Calculated properties

## amorphous In-Ga-Zn oxide (In:Ga:Zn = 1:4:1), nearest metal to an H on metal at an O vacancy holding two H (charge +2)
LAK on r²SCAN geometries results
remark: such values missed their lab check; a learned potential made the glass; some sites include a lasting rearrangement of the glass
mean abs(C_Q) of ⁷¹Ga for 7 sites with Ga as that atom: 20.3 MHz
smallest magnitude of the ⁷¹Ga quadrupole coupling constant C_Q over 7 sites where the metal is Ga: 15.9 MHz
⁷¹Ga QCC magnitude (C_Q), max. of 7 sites where the metal is Ga: 25.5 MHz
SD (1σ) of absolute ⁷¹Ga C_Q values (7 Ga sites): 3.2 MHz

## amorphous GaZnO_x (Ga/Zn = 2/1), nearest metal to an H on metal at an O vacancy holding one H (charge +1)
r²SCAN results
remark: such values missed their lab check; a learned potential made the glass; some sites include a lasting rearrangement of the glass
mean abs(C_Q) of ⁷¹Ga for 23 sites with Ga as that atom: 18.6 MHz
smallest magnitude of the ⁷¹Ga quadrupole coupling constant C_Q over 23 sites where the metal is Ga: 8.4 MHz
⁷¹Ga QCC magnitude (C_Q), max. of 23 sites where the metal is Ga: 28.7 MHz
SD (1σ) of absolute ⁷¹Ga C_Q values (23 Ga sites): 6.2 MHz
average absolute C_Q of ⁷¹Ga, 18 sites with 3 O and 1 H neighbours: 19.4 MHz
average absolute C_Q of ⁷¹Ga, 5 sites with 4 O and 1 H neighbours: 15.7 MHz

## amorphous InGaO_x (In/Ga = 1/2), nearest metal to an H on metal at an O vacancy holding two H (charge 0)
r²SCAN results
remark: such values missed their lab check; a learned potential made the glass; some sites include a lasting rearrangement of the glass
mean abs(C_Q) of ⁷¹Ga for 15 sites with Ga as that atom: 28.9 MHz
smallest magnitude of the ⁷¹Ga quadrupole coupling constant C_Q over 15 sites where the metal is Ga: 16.3 MHz
⁷¹Ga QCC magnitude (C_Q), max. of 15 sites where the metal is Ga: 42.9 MHz
SD (1σ) of absolute ⁷¹Ga C_Q values (15 Ga sites): 8.6 MHz
average absolute C_Q of ⁷¹Ga, 6 sites with 3 O and 1 H neighbours: 30.2 MHz
average absolute C_Q of ⁷¹Ga, 9 sites with 4 O and 1 H neighbours: 28.0 MHz

## amorphous Ga-Zn oxide (Ga:Zn = 1:2), metal with a share of the trapped electrons at an O vacancy holding one H (charge -1; with two electrons trapped on metals)
HSE06 on r²SCAN geometries results
remark: such values missed their lab check; a learned potential made the glass; some sites may ionize in a larger cell; some sites include a lasting rearrangement of the glass; most sites are probably less stable than at charge +1
mean abs(C_Q) of ⁷¹Ga for 18 sites with Ga as that atom: 27.1 MHz
smallest magnitude of the ⁷¹Ga quadrupole coupling constant C_Q over 18 sites where the metal is Ga: 14.7 MHz
⁷¹Ga QCC magnitude (C_Q), max. of 18 sites where the metal is Ga: 48.8 MHz
SD (1σ) of absolute ⁷¹Ga C_Q values (18 Ga sites): 7.9 MHz

## InGaZnO4 in the amorphous state, nearest metal to an H on metal at an O vacancy holding one H (charge -1; with two electrons trapped on metals)
HSE06 on r²SCAN geometries results
remark: such values missed their lab check; a learned potential made the glass; most sites may ionize in a larger cell; some sites aren't minima in HSE06; some sites include a lasting rearrangement of the glass; most sites are probably less stable than at charge +1
mean abs(C_Q) of ⁷¹Ga for 24 sites with Ga as that atom: 20.9 MHz
smallest magnitude of the ⁷¹Ga quadrupole coupling constant C_Q over 24 sites where the metal is Ga: 8.1 MHz
⁷¹Ga QCC magnitude (C_Q), max. of 24 sites where the metal is Ga: 37.0 MHz
SD (1σ) of absolute ⁷¹Ga C_Q values (24 Ga sites): 8.1 MHz
average absolute C_Q of ⁷¹Ga, 13 sites with 3 O and 1 H neighbours: 21.5 MHz
average absolute C_Q of ⁷¹Ga, 10 sites with 4 O and 1 H neighbours: 20.4 MHz

## amorphous In-Ga-Zn oxide (In:Ga:Zn = 4:1:1), nearest metal to an H on metal at an O vacancy holding one H (charge +1)
LAK on r²SCAN geometries results
remark: such values missed their lab check; a learned potential made the glass
mean abs(C_Q) of ⁷¹Ga for 6 sites with Ga as that atom: 17.5 MHz
smallest magnitude of the ⁷¹Ga quadrupole coupling constant C_Q over 6 sites where the metal is Ga: 8.9 MHz
⁷¹Ga QCC magnitude (C_Q), max. of 6 sites where the metal is Ga: 29.2 MHz
SD (1σ) of absolute ⁷¹Ga C_Q values (6 Ga sites): 8.3 MHz